* strontium iron titanium oxide (SrFe3Ti4O12) (Im-3): PBE+U max. atomic spin moment m_s 3.730 Bohr magnetons
* AsMnSe3 (C2/m): hybrid DFT (HSE06) max. atomic spin moment m_s 3.619 Bohr magnetons